Simulation summary

Li₆PS₅I (space group Cc)
functional: r2SCAN
number of electrons in occupied 3p states per P atom: 2.8
number of electrons in occupied 3p states per S atom: 5.0
occupied S 3p band center relative to the valence band maximum: -1.46 eV
number of electrons in occupied 5p states per I atom: 5.6
occupied I 5p band center relative to the valence band maximum: -1.16 eV

C₁₀H₁₀N₂O₂S (space group Cc)
functional: r2SCAN+rVV10
number of electrons in occupied 2p states per N atom: 3.7
occupied N 2p band center relative to the valence band maximum: -5.17 eV
number of electrons in occupied 3p states per S atom: 3.8
occupied S 3p band center relative to the valence band maximum: -3.00 eV

Y2Ga2GeSi (space group Amm2)
functional: r2SCAN
number of electrons in occupied 4d states per Y atom: 2.2
centre of gravity of the occupied Y 4d states with respect to the Fermi energy: -2.56 eV
number of electrons in occupied 4s states per Ga atom: 1.1
centre of gravity of the occupied Ga 4s states with respect to the Fermi energy: -6.52 eV
number of electrons in occupied 4p states per Ga atom: 2.1
centre of gravity of the occupied Ga 4p states with respect to the Fermi energy: -3.87 eV

Au₂PdMg₃Sc₃ (space group P-62m)
functional: r2SCAN
number of electrons in occupied 3d states per Sc atom: 1.9
centre of gravity of the occupied Sc 3d states with respect to the Fermi energy: -1.74 eV
number of electrons in occupied 4d states per Pd atom: 9.6
centre of gravity of the occupied Pd 4d states with respect to the Fermi energy: -3.52 eV
number of electrons in occupied 5d states per Au atom: 9.6
centre of gravity of the occupied Au 5d states with respect to the Fermi energy: -5.29 eV

Pt₂RhSc₃ (space group Cmmm)
functional: r2SCAN
number of electrons in occupied 3d states per Sc atom: 1.8
centre of gravity of the occupied Sc 3d states with respect to the Fermi energy: -3.01 eV
number of electrons in occupied 4d states per Rh atom: 8.5
centre of gravity of the occupied Rh 4d states with respect to the Fermi energy: -2.79 eV
number of electrons in occupied 5d states per Pt atom: 9.0
centre of gravity of the occupied Pt 5d states with respect to the Fermi energy: -3.95 eV

V₂FeSe₅ (space group Cmcm)
functional: r2SCAN+rVV10
number of electrons in occupied 3d states per Fe atom: 6.5
centre of gravity of the occupied Fe 3d states with respect to the Fermi energy: -3.22 eV
number of electrons in occupied 3d states per V atom: 3.8
centre of gravity of the occupied V 3d states with respect to the Fermi energy: -1.96 eV
number of electrons in occupied 4p states per Se atom: 4.4
centre of gravity of the occupied Se 4p states with respect to the Fermi energy: -2.95 eV

KRb₂Cs₃I₆ (space group C2/m)
functional: r2SCAN+rVV10
number of electrons in occupied 5p states per Cs atom: 6.0
occupied Cs 5p band center relative to the valence band maximum: -6.89 eV
number of electrons in occupied 4p states per Rb atom: 6.0
occupied Rb 4p band center relative to the valence band maximum: -9.34 eV
number of electrons in occupied 3p states per K atom: 6.0
occupied K 3p band center relative to the valence band maximum: -12.28 eV

MnTiGe (space group Pnma)
functional: r2SCAN
number of electrons in occupied 4p states per Ge atom: 3.4
centre of gravity of the occupied Ge 4p states with respect to the Fermi energy: -3.51 eV

Ta4W3Mo (space group Pmmm)
functional: r2SCAN
number of electrons in occupied 5d states per Ta atom: 4.0
centre of gravity of the occupied Ta 5d states with respect to the Fermi energy: -2.09 eV
number of electrons in occupied 5d states per W atom: 5.0
centre of gravity of the occupied W 5d states with respect to the Fermi energy: -2.02 eV
number of electrons in occupied 4d states per Mo atom: 5.3
centre of gravity of the occupied Mo 4d states with respect to the Fermi energy: -1.95 eV

FeGaAl (space group Pmmm)
functional: r2SCAN
number of electrons in occupied 3d states per Fe atom: 7.0
centre of gravity of the occupied Fe 3d states with respect to the Fermi energy: -2.61 eV
number of electrons in occupied 4s states per Ga atom: 1.1
centre of gravity of the occupied Ga 4s states with respect to the Fermi energy: -7.25 eV
number of electrons in occupied 4p states per Ga atom: 2.2
centre of gravity of the occupied Ga 4p states with respect to the Fermi energy: -4.08 eV

Zn₂CdTe₃ (space group Cc)
functional: r2SCAN+rVV10
number of electrons in occupied 5p states per Te atom: 5.1
occupied Te 5p band center relative to the valence band maximum: -2.31 eV

Hf3Ni4Bi4 (space group I-42m)
functional: r2SCAN
number of electrons in occupied 6p states per Bi atom: 3.6
occupied Bi 6p band center relative to the valence band maximum: -3.13 eV

Cu₅Ge₂ (space group R-3m)
functional: r2SCAN
number of electrons in occupied 3d states per Cu atom: 9.7
centre of gravity of the occupied Cu 3d states with respect to the Fermi energy: -3.44 eV
number of electrons in occupied 4s states per Ge atom: 1.6
centre of gravity of the occupied Ge 4s states with respect to the Fermi energy: -9.39 eV
number of electrons in occupied 4p states per Ge atom: 3.5
centre of gravity of the occupied Ge 4p states with respect to the Fermi energy: -4.03 eV

RhFe₂Ba₃O₉ (space group P6₃mc)
functional: r2SCAN+U
number of electrons in occupied 2p states per O atom: 5.1
occupied O 2p band center relative to the valence band maximum: -2.30 eV

La4MgAgZn2 (space group R-3m)
functional: r2SCAN
number of electrons in occupied 3d states per Zn atom: 9.9
centre of gravity of the occupied Zn 3d states with respect to the Fermi energy: -7.07 eV

GaPt₄La₂Sb₃ (space group P-4m2)
functional: r2SCAN
number of electrons in occupied 5d states per La atom: 2.2
centre of gravity of the occupied La 5d states with respect to the Fermi energy: -2.63 eV
number of electrons in occupied 4f states per La atom: 0.2
centre of gravity of the occupied La 4f states with respect to the Fermi energy: -1.89 eV
number of electrons in occupied 5d states per Pt atom: 9.1
centre of gravity of the occupied Pt 5d states with respect to the Fermi energy: -3.75 eV

Pt₁₅CoMn₄ (space group P4/mmm)
functional: r2SCAN
number of electrons in occupied 3d states per Mn atom: 5.5
centre of gravity of the occupied Mn 3d states with respect to the Fermi energy: -2.87 eV
number of electrons in occupied 3d states per Co atom: 7.5
centre of gravity of the occupied Co 3d states with respect to the Fermi energy: -3.01 eV
number of electrons in occupied 5d states per Pt atom: 9.0
centre of gravity of the occupied Pt 5d states with respect to the Fermi energy: -3.50 eV

BiAu₈Ca₃ (space group P3m1)
functional: r2SCAN
number of electrons in occupied 5d states per Au atom: 9.8
centre of gravity of the occupied Au 5d states with respect to the Fermi energy: -4.67 eV
number of electrons in occupied 6s states per Bi atom: 1.9
centre of gravity of the occupied Bi 6s states with respect to the Fermi energy: -11.00 eV
number of electrons in occupied 6p states per Bi atom: 3.9
centre of gravity of the occupied Bi 6p states with respect to the Fermi energy: -2.76 eV

CrGd₆Si₂S₁₄ (space group P1)
functional: r2SCAN
number of electrons in occupied 3p states per S atom: 4.7
occupied S 3p band center relative to the valence band maximum: -4.00 eV

Mg₇Y₄Si₆ (space group C2/m)
functional: r2SCAN
number of electrons in occupied 4d states per Y atom: 2.3
centre of gravity of the occupied Y 4d states with respect to the Fermi energy: -2.51 eV
number of electrons in occupied 3p states per Si atom: 3.9
centre of gravity of the occupied Si 3p states with respect to the Fermi energy: -2.63 eV

Sr₃Ba₃Sb₂N₂ (space group P6₃/mmc)
functional: r2SCAN+rVV10
number of electrons in occupied 2p states per N atom: 4.8
occupied N 2p band center relative to the valence band maximum: -1.18 eV

Ga₃Au₄YSr₂ (space group P-4m2)
functional: r2SCAN
number of electrons in occupied 4p states per Ga atom: 2.7
centre of gravity of the occupied Ga 4p states with respect to the Fermi energy: -2.73 eV

SbO2H5Cl6 (space group C2/c)
functional: r2SCAN+rVV10
number of electrons in occupied 1s states per H atom: 0.4
occupied H 1s band center relative to the valence band maximum: -7.74 eV
number of electrons in occupied 3p states per Cl atom: 5.4
occupied Cl 3p band center relative to the valence band maximum: -1.39 eV

Ti2Rh2Zn3 (space group C2/m)
functional: r2SCAN
number of electrons in occupied 3d states per Ti atom: 3.0
centre of gravity of the occupied Ti 3d states with respect to the Fermi energy: -2.06 eV
number of electrons in occupied 4d states per Rh atom: 8.5
centre of gravity of the occupied Rh 4d states with respect to the Fermi energy: -2.96 eV
number of electrons in occupied 3d states per Zn atom: 10
centre of gravity of the occupied Zn 3d states with respect to the Fermi energy: -7.54 eV

Ba3Au2In7 (space group R-3m)
functional: r2SCAN
number of electrons in occupied 5p states per Ba atom: 6.0
centre of gravity of the occupied Ba 5p states with respect to the Fermi energy: -13.99 eV
number of electrons in occupied 5d states per Au atom: 9.7
centre of gravity of the occupied Au 5d states with respect to the Fermi energy: -4.66 eV
number of electrons in occupied 5s states per In atom: 1.3
centre of gravity of the occupied In 5s states with respect to the Fermi energy: -5.24 eV

MgMn₅TiP₆O₂₄ (space group P1)
functional: r2SCAN+U
number of electrons in occupied 3d states per Mn atom: 5.1
occupied Mn 3d band center relative to the valence band maximum: -3.06 eV
number of electrons in occupied 3d states per Ti atom: 1.9
occupied Ti 3d band center relative to the valence band maximum: -4.98 eV
number of electrons in occupied 3p states per P atom: 1.0
occupied P 3p band center relative to the valence band maximum: -6.18 eV

U₂LiCs₃Se₆ (space group C2/m)
functional: r2SCAN+rVV10
number of electrons in occupied 5p states per Cs atom: 6.0
centre of gravity of the occupied Cs 5p states with respect to the Fermi energy: -9.54 eV
number of electrons in occupied 6d states per U atom: 2.4
number of electrons in occupied 5f states per U atom: 2.9
centre of gravity of the occupied U 5f states with respect to the Fermi energy: -1.03 eV
number of electrons in occupied 4p states per Se atom: 4.7

TcCsF₆ (space group R-3m)
functional: r2SCAN
number of electrons in occupied 5p states per Cs atom: 6.0
occupied Cs 5p band center relative to the valence band maximum: -5.83 eV
number of electrons in occupied 4d states per Tc atom: 4.2
occupied Tc 4d band center relative to the valence band maximum: -4.68 eV
number of electrons in occupied 2p states per F atom: 5.5
occupied F 2p band center relative to the valence band maximum: -4.07 eV

Sc2PtGa3 (space group P3m1)
functional: r2SCAN
number of electrons in occupied 4p states per Ga atom: 2.4
centre of gravity of the occupied Ga 4p states with respect to the Fermi energy: -3.03 eV

K2Fe(HPO4)(H2PO4)F2 (space group P21)
functional: r2SCAN+U
number of electrons in occupied 3p states per P atom: 1.1
occupied P 3p band center relative to the valence band maximum: -5.22 eV
number of electrons in occupied 2p states per O atom: 5.1
occupied O 2p band center relative to the valence band maximum: -2.92 eV
number of electrons in occupied 2p states per F atom: 5.7
occupied F 2p band center relative to the valence band maximum: -2.63 eV

(C₄H₄N₂)(C₄H₄O₄) (space group P-1)
functional: r2SCAN+rVV10
number of electrons in occupied 2p states per C atom: 2.6
occupied C 2p band center relative to the valence band maximum: -4.83 eV
number of electrons in occupied 1s states per H atom: 0.6
occupied H 1s band center relative to the valence band maximum: -5.75 eV
number of electrons in occupied 2p states per O atom: 4.7
occupied O 2p band center relative to the valence band maximum: -3.09 eV

C₁₀H₇Cu₃I₂N₂S (space group C2/m)
functional: r2SCAN+rVV10
number of electrons in occupied 3d states per Cu atom: 9.8
occupied Cu 3d band center relative to the valence band maximum: -1.81 eV
number of electrons in occupied 2p states per C atom: 2.6
occupied C 2p band center relative to the valence band maximum: -5.91 eV
number of electrons in occupied 2p states per N atom: 3.2
occupied N 2p band center relative to the valence band maximum: -6.12 eV